Relaxed structures from a DFT study of these cases, among others:
- the reaction 1/2 O2(g) → O(surface) on initially bare Ir(100), after adsorbing 0.9 O per nm²
- the reaction O(g) → O(surface) on initially bare Ir(100), after adsorbing 0.9 O per nm²
- the reaction H2O(g) → O(surface) + H2(g) on initially bare Ir(100), after adsorbing 0.9 O per nm²
- the removal of one surface atom as Ir(g) on initially bare Ir(100), after adsorbing 0.9 O per nm²
- the removal of one surface atom as Ir(g) on bare Ir(100)
- the reaction 1/2 O2(g) → O(surface) on initially bare Ir(100), after adsorbing 3.4 O per nm²
- the reaction O(g) → O(surface) on initially bare Ir(100), after adsorbing 3.4 O per nm²
- the reaction H2O(g) → O(surface) + H2(g) on initially bare Ir(100), after adsorbing 3.4 O per nm²

They can include metastable forms and reference structures, such as a clean host or a free molecule. Learned potentials proposed many of the starting structures, and made any amorphous part.

The surface at one coverage (Ir80O), relaxed in r2SCAN+rVV10 with the first 32 atoms held:
81
Lattice="10.8437 0 0 0 10.8437 0 0 0 27" pbc="T T F"
Ir 1.355 1.355 2
Ir 4.066 1.355 2
Ir 6.777 1.355 2
Ir 9.488 1.355 2
Ir 1.355 4.066 2
Ir 4.066 4.066 2
Ir 6.777 4.066 2
Ir 9.488 4.066 2
Ir 1.355 6.777 2
Ir 4.066 6.777 2
Ir 6.777 6.777 2
Ir 9.488 6.777 2
Ir 1.355 9.488 2
Ir 4.066 9.488 2
Ir 6.777 9.488 2
Ir 9.488 9.488 2
Ir 0 0 3.917
Ir 2.711 0 3.917
Ir 5.422 0 3.917
Ir 8.133 0 3.917
Ir 0 2.711 3.917
Ir 2.711 2.711 3.917
Ir 5.422 2.711 3.917
Ir 8.133 2.711 3.917
Ir 0 5.422 3.917
Ir 2.711 5.422 3.917
Ir 5.422 5.422 3.917
Ir 8.133 5.422 3.917
Ir 0 8.133 3.917
Ir 2.711 8.133 3.917
Ir 5.422 8.133 3.917
Ir 8.133 8.133 3.917
Ir 1.354 1.355 5.831
Ir 4.068 1.355 5.831
Ir 6.776 1.355 5.828
Ir 9.489 1.355 5.828
Ir 1.359 4.065 5.822
Ir 4.063 4.065 5.822
Ir 6.777 4.074 5.837
Ir 9.488 4.074 5.837
Ir 1.355 6.777 5.832
Ir 4.067 6.777 5.832
Ir 6.78 6.777 5.841
Ir 9.486 6.777 5.841
Ir 1.359 9.49 5.822
Ir 4.063 9.49 5.822
Ir 6.777 9.481 5.837
Ir 9.488 9.481 5.837
Ir 8.133 0.002 7.764
Ir 0.01 2.714 7.756
Ir 2.711 2.713 7.771
Ir 5.412 2.715 7.756
Ir 8.133 2.708 7.764
Ir 2.711 5.418 7.774
Ir 5.434 5.433 7.793
Ir 8.133 5.413 7.794
Ir 10.832 5.433 7.793
Ir 2.711 8.137 7.774
Ir 5.434 8.122 7.794
Ir 8.133 8.141 7.794
Ir 10.831 8.122 7.794
Ir 0.01 10.84 7.756
Ir 2.711 10.842 7.77
Ir 5.412 10.84 7.756
Ir 1.351 1.356 9.573
Ir 4.071 1.356 9.573
Ir 6.775 1.355 9.572
Ir 9.49 1.355 9.572
Ir 6.769 4.025 9.579
Ir 9.496 4.025 9.579
Ir 1.357 4.059 9.581
Ir 4.065 4.059 9.581
Ir 1.362 6.777 9.578
Ir 4.06 6.777 9.578
Ir 1.357 9.496 9.581
Ir 4.064 9.496 9.581
Ir 6.768 9.53 9.579
Ir 9.497 9.53 9.579
Ir 6.688 6.777 9.701
Ir 9.578 6.777 9.701
O 8.133 6.773 10.949

The surface at one coverage (Ir80O4), relaxed in r2SCAN+rVV10 with the first 32 atoms held:
84
Lattice="10.8437 0 0 0 10.8437 0 0 0 27" pbc="T T F"
Ir 1.355 1.355 2
Ir 4.066 1.355 2
Ir 6.777 1.355 2
Ir 9.488 1.355 2
Ir 1.355 4.066 2
Ir 4.066 4.066 2
Ir 6.777 4.066 2
Ir 9.488 4.066 2
Ir 1.355 6.777 2
Ir 4.066 6.777 2
Ir 6.777 6.777 2
Ir 9.488 6.777 2
Ir 1.355 9.488 2
Ir 4.066 9.488 2
Ir 6.777 9.488 2
Ir 9.488 9.488 2
Ir 0 0 3.917
Ir 2.711 0 3.917
Ir 5.422 0 3.917
Ir 8.133 0 3.917
Ir 0 2.711 3.917
Ir 2.711 2.711 3.917
Ir 5.422 2.711 3.917
Ir 8.133 2.711 3.917
Ir 0 5.422 3.917
Ir 2.711 5.422 3.917
Ir 5.422 5.422 3.917
Ir 8.133 5.422 3.917
Ir 0 8.133 3.917
Ir 2.711 8.133 3.917
Ir 5.422 8.133 3.917
Ir 8.133 8.133 3.917
Ir 1.361 1.362 5.842
Ir 4.061 1.362 5.842
Ir 6.782 1.362 5.842
Ir 9.483 1.362 5.842
Ir 1.361 4.06 5.842
Ir 4.061 4.06 5.842
Ir 6.782 4.06 5.842
Ir 9.483 4.06 5.842
Ir 1.357 6.771 5.822
Ir 4.065 6.771 5.822
Ir 6.779 6.771 5.822
Ir 9.487 6.771 5.822
Ir 1.357 9.494 5.822
Ir 4.065 9.494 5.823
Ir 6.779 9.494 5.822
Ir 9.487 9.494 5.822
Ir 0 8.133 7.705
Ir 2.711 8.133 7.738
Ir 5.422 8.133 7.705
Ir 8.133 8.133 7.738
Ir 0 0.024 7.78
Ir 5.422 0.024 7.78
Ir 2.711 2.711 7.775
Ir 8.133 2.711 7.775
Ir 0 5.398 7.78
Ir 2.711 5.441 7.766
Ir 5.422 5.398 7.78
Ir 8.133 5.441 7.766
Ir 2.711 10.824 7.766
Ir 8.133 10.824 7.766
Ir 0 2.711 7.852
Ir 5.422 2.711 7.852
Ir 1.346 6.822 9.555
Ir 4.076 6.822 9.555
Ir 6.768 6.822 9.555
Ir 9.498 6.822 9.555
Ir 1.346 9.443 9.555
Ir 4.076 9.443 9.555
Ir 6.768 9.443 9.555
Ir 9.498 9.443 9.555
Ir 1.276 1.304 9.689
Ir 4.145 1.304 9.689
Ir 6.698 1.304 9.689
Ir 9.567 1.304 9.689
Ir 1.276 4.117 9.69
Ir 4.145 4.117 9.689
Ir 6.698 4.117 9.69
Ir 9.567 4.117 9.689
O 2.711 1.291 10.943
O 8.133 1.291 10.943
O 2.711 4.13 10.943
O 8.133 4.13 10.943

The surface at one coverage (Ir80O8), relaxed in r2SCAN+rVV10 with the first 32 atoms held:
88
Lattice="10.8437 0 0 0 10.8437 0 0 0 27" pbc="T T F"
Ir 1.355 1.355 2
Ir 4.066 1.355 2
Ir 6.777 1.355 2
Ir 9.488 1.355 2
Ir 1.355 4.066 2
Ir 4.066 4.066 2
Ir 6.777 4.066 2
Ir 9.488 4.066 2
Ir 1.355 6.777 2
Ir 4.066 6.777 2
Ir 6.777 6.777 2
Ir 9.488 6.777 2
Ir 1.355 9.488 2
Ir 4.066 9.488 2
Ir 6.777 9.488 2
Ir 9.488 9.488 2
Ir 0 0 3.917
Ir 2.711 0 3.917
Ir 5.422 0 3.917
Ir 8.133 0 3.917
Ir 0 2.711 3.917
Ir 2.711 2.711 3.917
Ir 5.422 2.711 3.917
Ir 8.133 2.711 3.917
Ir 0 5.422 3.917
Ir 2.711 5.422 3.917
Ir 5.422 5.422 3.917
Ir 8.133 5.422 3.917
Ir 0 8.133 3.917
Ir 2.711 8.133 3.917
Ir 5.422 8.133 3.917
Ir 8.133 8.133 3.917
Ir 1.363 1.355 5.831
Ir 4.059 1.356 5.831
Ir 6.784 1.355 5.831
Ir 9.481 1.356 5.831
Ir 1.363 4.066 5.831
Ir 4.059 4.066 5.831
Ir 6.784 4.066 5.831
Ir 9.481 4.066 5.831
Ir 1.363 6.777 5.831
Ir 4.059 6.777 5.831
Ir 6.784 6.777 5.831
Ir 9.481 6.777 5.831
Ir 1.363 9.488 5.831
Ir 4.059 9.488 5.831
Ir 6.784 9.488 5.831
Ir 9.481 9.488 5.831
Ir 2.711 0 7.735
Ir 8.133 0 7.735
Ir 2.711 2.711 7.735
Ir 8.133 2.711 7.735
Ir 2.711 5.422 7.735
Ir 8.133 5.422 7.735
Ir 2.711 8.133 7.735
Ir 8.133 8.133 7.735
Ir 0 0 7.791
Ir 5.422 0 7.791
Ir 0 2.711 7.791
Ir 5.422 2.711 7.791
Ir 0 5.421 7.791
Ir 5.422 5.421 7.791
Ir 0 8.132 7.791
Ir 5.422 8.132 7.791
Ir 1.277 1.355 9.654
Ir 4.144 1.355 9.654
Ir 6.699 1.355 9.654
Ir 9.566 1.355 9.654
Ir 1.277 4.066 9.654
Ir 4.144 4.066 9.654
Ir 6.699 4.066 9.654
Ir 9.566 4.066 9.654
Ir 1.277 6.777 9.654
Ir 4.144 6.777 9.654
Ir 6.699 6.777 9.654
Ir 9.566 6.777 9.654
Ir 1.277 9.488 9.654
Ir 4.144 9.488 9.654
Ir 6.699 9.488 9.654
Ir 9.566 9.488 9.654
O 2.711 1.355 10.911
O 8.133 1.355 10.911
O 2.711 4.066 10.911
O 8.133 4.066 10.911
O 2.711 6.777 10.911
O 8.133 6.777 10.911
O 2.711 9.488 10.911
O 8.133 9.488 10.911

The surface at one coverage (Ir80O12), relaxed in r2SCAN+rVV10 with the first 32 atoms held:
92
Lattice="10.8437 0 0 0 10.8437 0 0 0 27" pbc="T T F"
Ir 1.355 1.355 2
Ir 4.066 1.355 2
Ir 6.777 1.355 2
Ir 9.488 1.355 2
Ir 1.355 4.066 2
Ir 4.066 4.066 2
Ir 6.777 4.066 2
Ir 9.488 4.066 2
Ir 1.355 6.777 2
Ir 4.066 6.777 2
Ir 6.777 6.777 2
Ir 9.488 6.777 2
Ir 1.355 9.488 2
Ir 4.066 9.488 2
Ir 6.777 9.488 2
Ir 9.488 9.488 2
Ir 0 0 3.917
Ir 2.711 0 3.917
Ir 5.422 0 3.917
Ir 8.133 0 3.917
Ir 0 2.711 3.917
Ir 2.711 2.711 3.917
Ir 5.422 2.711 3.917
Ir 8.133 2.711 3.917
Ir 0 5.422 3.917
Ir 2.711 5.422 3.917
Ir 5.422 5.422 3.917
Ir 8.133 5.422 3.917
Ir 0 8.133 3.917
Ir 2.711 8.133 3.917
Ir 5.422 8.133 3.917
Ir 8.133 8.133 3.917
Ir 1.355 1.366 5.807
Ir 4.066 1.366 5.807
Ir 6.777 1.366 5.807
Ir 9.488 1.366 5.807
Ir 1.356 6.787 5.849
Ir 4.066 6.787 5.849
Ir 6.777 6.787 5.849
Ir 9.488 6.787 5.849
Ir 1.355 9.497 5.814
Ir 4.066 9.497 5.814
Ir 6.777 9.497 5.814
Ir 9.488 9.497 5.814
Ir 1.355 4.043 5.852
Ir 4.066 4.043 5.852
Ir 6.777 4.043 5.852
Ir 9.488 4.043 5.852
Ir 0 5.436 7.732
Ir 2.711 5.436 7.732
Ir 5.422 5.436 7.732
Ir 8.133 5.436 7.732
Ir 0 10.834 7.691
Ir 2.711 10.834 7.691
Ir 5.422 10.834 7.691
Ir 8.133 10.834 7.691
Ir 0 2.695 7.828
Ir 2.711 2.695 7.828
Ir 5.422 2.695 7.828
Ir 8.133 2.695 7.828
Ir 0 8.133 7.782
Ir 2.711 8.133 7.782
Ir 5.422 8.133 7.782
Ir 8.133 8.133 7.782
Ir 1.355 4.102 9.627
Ir 4.066 4.102 9.627
Ir 6.777 4.102 9.627
Ir 9.488 4.102 9.627
Ir 1.355 9.673 9.63
Ir 4.066 9.673 9.63
Ir 6.777 9.673 9.63
Ir 9.488 9.673 9.63
Ir 1.355 6.751 9.681
Ir 4.066 6.751 9.681
Ir 6.777 6.751 9.681
Ir 9.488 6.751 9.681
Ir 0 1.092 10.015
Ir 2.711 1.092 10.015
Ir 5.422 1.092 10.015
Ir 8.133 1.092 10.015
O 1.355 2.363 10.75
O 4.066 2.363 10.75
O 6.777 2.363 10.75
O 9.488 2.363 10.75
O 1.355 8.28 10.908
O 4.066 8.28 10.908
O 6.777 8.28 10.908
O 9.488 8.28 10.908
O 1.356 5.396 11.058
O 4.066 5.396 11.058
O 6.777 5.396 11.058
O 9.488 5.396 11.058

The surface at one coverage (Ir80O16), relaxed in r2SCAN+rVV10 with the first 32 atoms held:
96
Lattice="10.8437 0 0 0 10.8437 0 0 0 27" pbc="T T F"
Ir 1.355 1.355 2
Ir 4.066 1.355 2
Ir 6.777 1.355 2
Ir 9.488 1.355 2
Ir 1.355 4.066 2
Ir 4.066 4.066 2
Ir 6.777 4.066 2
Ir 9.488 4.066 2
Ir 1.355 6.777 2
Ir 4.066 6.777 2
Ir 6.777 6.777 2
Ir 9.488 6.777 2
Ir 1.355 9.488 2
Ir 4.066 9.488 2
Ir 6.777 9.488 2
Ir 9.488 9.488 2
Ir 0 0 3.917
Ir 2.711 0 3.917
Ir 5.422 0 3.917
Ir 8.133 0 3.917
Ir 0 2.711 3.917
Ir 2.711 2.711 3.917
Ir 5.422 2.711 3.917
Ir 8.133 2.711 3.917
Ir 0 5.422 3.917
Ir 2.711 5.422 3.917
Ir 5.422 5.422 3.917
Ir 8.133 5.422 3.917
Ir 0 8.133 3.917
Ir 2.711 8.133 3.917
Ir 5.422 8.133 3.917
Ir 8.133 8.133 3.917
Ir 1.356 1.355 5.825
Ir 4.066 1.355 5.825
Ir 6.777 1.355 5.825
Ir 9.488 1.355 5.825
Ir 1.356 4.066 5.825
Ir 4.066 4.066 5.825
Ir 6.777 4.066 5.825
Ir 9.488 4.066 5.825
Ir 1.356 6.777 5.825
Ir 4.066 6.777 5.825
Ir 6.777 6.777 5.825
Ir 9.488 6.777 5.825
Ir 1.356 9.488 5.825
Ir 4.066 9.488 5.825
Ir 6.777 9.488 5.825
Ir 9.488 9.488 5.825
Ir 0 0 7.757
Ir 2.711 0 7.757
Ir 5.422 0 7.757
Ir 8.133 0 7.757
Ir 0 2.711 7.757
Ir 2.711 2.711 7.757
Ir 5.422 2.711 7.757
Ir 8.133 2.711 7.757
Ir 0 5.422 7.757
Ir 2.711 5.422 7.757
Ir 5.422 5.422 7.757
Ir 8.133 5.422 7.757
Ir 0 8.133 7.757
Ir 2.711 8.133 7.757
Ir 5.422 8.133 7.757
Ir 8.133 8.133 7.757
Ir 1.356 1.355 9.693
Ir 4.066 1.355 9.693
Ir 6.777 1.355 9.693
Ir 9.488 1.355 9.693
Ir 1.355 4.066 9.693
Ir 4.066 4.066 9.693
Ir 6.777 4.066 9.693
Ir 9.488 4.066 9.693
Ir 1.356 6.777 9.693
Ir 4.066 6.777 9.693
Ir 6.777 6.777 9.693
Ir 9.488 6.777 9.693
Ir 1.356 9.488 9.693
Ir 4.066 9.488 9.693
Ir 6.777 9.488 9.693
Ir 9.488 9.488 9.693
O 0 1.355 11.05
O 2.711 1.355 11.05
O 5.422 1.355 11.05
O 8.133 1.355 11.05
O 0 4.066 11.05
O 2.711 4.066 11.05
O 5.422 4.066 11.05
O 8.133 4.066 11.05
O 0 6.777 11.05
O 2.711 6.777 11.05
O 5.422 6.777 11.05
O 8.133 6.777 11.05
O 0 9.488 11.05
O 2.711 9.488 11.05
O 5.422 9.488 11.05
O 8.133 9.488 11.05

The surface at one coverage (Ir80O24, net moment 0.4 μB), relaxed in r2SCAN+rVV10 with the first 32 atoms held:
104
Lattice="10.8437 0 0 0 10.8437 0 0 0 27" pbc="T T F"
Ir 1.355 1.355 2
Ir 4.066 1.355 2
Ir 6.777 1.355 2
Ir 9.488 1.355 2
Ir 1.355 4.066 2
Ir 4.066 4.066 2
Ir 6.777 4.066 2
Ir 9.488 4.066 2
Ir 1.355 6.777 2
Ir 4.066 6.777 2
Ir 6.777 6.777 2
Ir 9.488 6.777 2
Ir 1.355 9.488 2
Ir 4.066 9.488 2
Ir 6.777 9.488 2
Ir 9.488 9.488 2
Ir 0 0 3.917
Ir 2.711 0 3.917
Ir 5.422 0 3.917
Ir 8.133 0 3.917
Ir 0 2.711 3.917
Ir 2.711 2.711 3.917
Ir 5.422 2.711 3.917
Ir 8.133 2.711 3.917
Ir 0 5.422 3.917
Ir 2.711 5.422 3.917
Ir 5.422 5.422 3.917
Ir 8.133 5.422 3.917
Ir 0 8.133 3.917
Ir 2.711 8.133 3.917
Ir 5.422 8.133 3.917
Ir 8.133 8.133 3.917
Ir 1.356 1.357 5.841
Ir 4.066 1.358 5.838
Ir 6.777 1.357 5.841
Ir 9.488 1.358 5.838
Ir 1.356 4.064 5.809
Ir 4.066 4.065 5.807
Ir 6.777 4.064 5.809
Ir 9.488 4.065 5.807
Ir 1.355 6.782 5.829
Ir 4.066 6.782 5.822
Ir 6.777 6.782 5.829
Ir 9.488 6.782 5.822
Ir 1.355 9.464 5.855
Ir 4.066 9.463 5.853
Ir 6.777 9.464 5.855
Ir 9.488 9.463 5.853
Ir 2.713 0.102 7.677
Ir 5.42 0.102 7.677
Ir 8.135 0.102 7.677
Ir 10.841 0.102 7.677
Ir -0.001 2.69 7.72
Ir 2.711 2.69 7.721
Ir 5.421 2.69 7.72
Ir 8.133 2.69 7.721
Ir 2.714 5.385 7.788
Ir 5.418 5.386 7.787
Ir 8.136 5.385 7.788
Ir 10.84 5.386 7.787
Ir 0 8.065 7.789
Ir 2.711 8.065 7.789
Ir 5.421 8.065 7.789
Ir 8.133 8.065 7.789
O 2.717 9.612 9.225
O 5.416 9.612 9.226
O 8.138 9.612 9.225
O 10.838 9.612 9.226
Ir 1.355 4.028 9.619
Ir 4.067 4.007 9.629
Ir 6.777 4.028 9.619
Ir 9.488 4.007 9.629
Ir 1.355 6.655 9.67
Ir 4.066 6.657 9.673
Ir 6.777 6.655 9.67
Ir 9.488 6.657 9.673
O 1.355 1.043 10.394
O 6.777 1.043 10.394
O 4.067 1.108 10.592
O 9.489 1.108 10.592
Ir 1.355 9.879 10.719
Ir 6.777 9.879 10.719
Ir 4.066 9.924 10.757
Ir 9.488 9.924 10.757
O 0.027 3.454 10.999
O 2.684 3.455 10.999
O 5.449 3.454 10.999
O 8.106 3.455 10.999
O 1.355 7.951 10.982
O 4.067 7.981 10.951
O 6.777 7.951 10.982
O 9.488 7.981 10.951
Ir 0.114 1.651 11.839
Ir 2.597 1.651 11.838
Ir 5.535 1.651 11.839
Ir 8.019 1.651 11.838
O 0.032 10.433 12.117
O 2.679 10.433 12.117
O 5.454 10.433 12.117
O 8.1 10.433 12.117
O 4.066 1.963 13.028
O 9.487 1.963 13.028
O 1.356 2.122 13.238
O 6.777 2.122 13.238

The surface at one coverage (Ir80O24, net moment 0.5 μB), relaxed in r2SCAN+rVV10 with the first 32 atoms held:
104
Lattice="10.8437 0 0 0 10.8437 0 0 0 27" pbc="T T F"
Ir 1.355 1.355 2
Ir 4.066 1.355 2
Ir 6.777 1.355 2
Ir 9.488 1.355 2
Ir 1.355 4.066 2
Ir 4.066 4.066 2
Ir 6.777 4.066 2
Ir 9.488 4.066 2
Ir 1.355 6.777 2
Ir 4.066 6.777 2
Ir 6.777 6.777 2
Ir 9.488 6.777 2
Ir 1.355 9.488 2
Ir 4.066 9.488 2
Ir 6.777 9.488 2
Ir 9.488 9.488 2
Ir 0 0 3.917
Ir 2.711 0 3.917
Ir 5.422 0 3.917
Ir 8.133 0 3.917
Ir 0 2.711 3.917
Ir 2.711 2.711 3.917
Ir 5.422 2.711 3.917
Ir 8.133 2.711 3.917
Ir 0 5.422 3.917
Ir 2.711 5.422 3.917
Ir 5.422 5.422 3.917
Ir 8.133 5.422 3.917
Ir 0 8.133 3.917
Ir 2.711 8.133 3.917
Ir 5.422 8.133 3.917
Ir 8.133 8.133 3.917
Ir 1.355 1.357 5.841
Ir 4.066 1.357 5.838
Ir 6.777 1.357 5.841
Ir 9.488 1.357 5.838
Ir 1.355 4.064 5.808
Ir 4.066 4.065 5.806
Ir 6.777 4.064 5.809
Ir 9.488 4.065 5.806
Ir 1.355 6.782 5.829
Ir 4.066 6.782 5.822
Ir 6.777 6.782 5.829
Ir 9.488 6.782 5.822
Ir 1.355 9.464 5.855
Ir 4.066 9.463 5.853
Ir 6.777 9.464 5.855
Ir 9.488 9.463 5.853
Ir 2.713 0.102 7.677
Ir 5.42 0.102 7.677
Ir 8.135 0.102 7.677
Ir 10.841 0.102 7.677
Ir -0.001 2.69 7.72
Ir 2.712 2.69 7.72
Ir 5.421 2.69 7.72
Ir 8.133 2.69 7.72
Ir 2.714 5.385 7.787
Ir 5.418 5.385 7.787
Ir 8.136 5.385 7.787
Ir 10.84 5.385 7.787
Ir 0 8.065 7.788
Ir 2.711 8.065 7.788
Ir 5.422 8.065 7.788
Ir 8.133 8.065 7.788
O 2.716 9.612 9.225
O 5.416 9.612 9.225
O 8.138 9.612 9.225
O 10.838 9.612 9.225
Ir 1.355 4.027 9.619
Ir 4.066 4.007 9.63
Ir 6.777 4.027 9.619
Ir 9.488 4.007 9.63
Ir 1.355 6.655 9.669
Ir 4.066 6.656 9.672
Ir 6.777 6.655 9.67
Ir 9.488 6.656 9.672
O 1.355 1.042 10.393
O 6.777 1.042 10.394
O 4.067 1.107 10.592
O 9.488 1.107 10.592
Ir 1.355 9.878 10.72
Ir 6.777 9.878 10.719
Ir 4.066 9.923 10.756
Ir 9.488 9.923 10.757
O 0.028 3.459 11.002
O 2.683 3.459 11.002
O 5.449 3.458 11.002
O 8.106 3.458 11.002
O 1.355 7.951 10.981
O 4.066 7.981 10.951
O 6.777 7.951 10.981
O 9.488 7.981 10.951
Ir 5.536 1.65 11.837
Ir 8.019 1.65 11.837
Ir 0.114 1.65 11.837
Ir 2.597 1.65 11.837
O 0.032 10.432 12.118
O 2.678 10.432 12.118
O 5.454 10.432 12.118
O 8.101 10.432 12.118
O 4.066 1.977 13.021
O 9.489 1.977 13.021
O 1.355 2.122 13.238
O 6.777 2.121 13.237

The surface at one coverage (Ir80O32), relaxed in r2SCAN+rVV10 with the first 32 atoms held:
112
Lattice="10.8437 0 0 0 10.8437 0 0 0 27" pbc="T T F"
Ir 1.355 1.355 2
Ir 4.066 1.355 2
Ir 6.777 1.355 2
Ir 9.488 1.355 2
Ir 1.355 4.066 2
Ir 4.066 4.066 2
Ir 6.777 4.066 2
Ir 9.488 4.066 2
Ir 1.355 6.777 2
Ir 4.066 6.777 2
Ir 6.777 6.777 2
Ir 9.488 6.777 2
Ir 1.355 9.488 2
Ir 4.066 9.488 2
Ir 6.777 9.488 2
Ir 9.488 9.488 2
Ir 0 0 3.917
Ir 2.711 0 3.917
Ir 5.422 0 3.917
Ir 8.133 0 3.917
Ir 0 2.711 3.917
Ir 2.711 2.711 3.917
Ir 5.422 2.711 3.917
Ir 8.133 2.711 3.917
Ir 0 5.422 3.917
Ir 2.711 5.422 3.917
Ir 5.422 5.422 3.917
Ir 8.133 5.422 3.917
Ir 0 8.133 3.917
Ir 2.711 8.133 3.917
Ir 5.422 8.133 3.917
Ir 8.133 8.133 3.917
Ir 1.356 1.355 5.846
Ir 4.066 1.355 5.826
Ir 6.777 1.355 5.846
Ir 9.488 1.355 5.826
Ir 4.066 4.066 5.835
Ir 9.488 4.066 5.835
Ir 1.355 6.777 5.846
Ir 4.066 6.777 5.826
Ir 6.777 6.777 5.846
Ir 9.488 6.777 5.826
Ir 4.066 9.488 5.835
Ir 9.488 9.488 5.835
Ir 1.355 4.066 5.872
Ir 6.777 4.066 5.872
Ir 1.355 9.488 5.872
Ir 6.777 9.488 5.872
Ir 0.017 2.726 7.729
Ir 2.691 2.728 7.723
Ir 5.439 2.726 7.729
Ir 8.113 2.728 7.723
Ir 0.02 5.405 7.723
Ir 2.694 5.406 7.729
Ir 5.442 5.405 7.723
Ir 8.116 5.406 7.729
Ir 0.017 8.148 7.729
Ir 2.691 8.15 7.723
Ir 5.439 8.148 7.729
Ir 8.113 8.15 7.723
Ir 0.02 10.827 7.723
Ir 2.694 10.828 7.729
Ir 5.442 10.827 7.723
Ir 8.116 10.828 7.729
O 0.039 2.749 9.701
O 2.669 2.744 9.692
O 5.461 2.749 9.701
O 8.091 2.744 9.692
O 0.041 5.389 9.692
O 2.672 5.384 9.701
O 5.463 5.389 9.692
O 8.094 5.384 9.701
O 0.039 8.171 9.701
O 2.669 8.166 9.692
O 5.461 8.171 9.701
O 8.091 8.166 9.692
O 0.041 10.81 9.692
O 2.672 10.806 9.701
O 5.463 10.81 9.692
O 8.094 10.806 9.701
Ir 4.066 1.355 9.762
Ir 9.488 1.355 9.762
Ir 4.066 6.777 9.762
Ir 9.488 6.777 9.762
Ir 2.623 4.046 11.16
Ir 8.044 4.046 11.16
Ir 0.089 4.086 11.16
Ir 5.511 4.086 11.16
Ir 0.089 9.508 11.16
Ir 2.623 9.468 11.16
Ir 5.511 9.508 11.16
Ir 8.044 9.468 11.16
O 0.026 0.076 12.37
O 5.447 0.076 12.37
Ir 4.067 1.355 12.355
Ir 9.489 1.355 12.355
O 2.687 2.636 12.37
O 8.109 2.636 12.37
O 5.342 2.719 12.397
O 10.764 2.719 12.397
O 2.791 5.413 12.397
O 8.213 5.413 12.397
O 0.024 5.497 12.37
O 5.446 5.497 12.37
Ir 4.066 6.777 12.355
Ir 9.488 6.777 12.355
O 2.685 8.057 12.37
O 5.341 8.142 12.397
O 8.107 8.057 12.37
O 10.762 8.142 12.397
O 2.792 10.834 12.397
O 8.214 10.834 12.397
